Computed values

| crystal | space group | case | theory | result |
|---|---|---|---|---|
| TiVSi2 | Immm | - | OFR2 | calculated band gap 0.00 eV |
| AlAsO4 | P21 | on the lattice of AlPO4 | MACE-MPA-0 (machine-learned potential) | lowest optical phonon at the zone centre (negative if imaginary) -26.50 cm⁻¹ |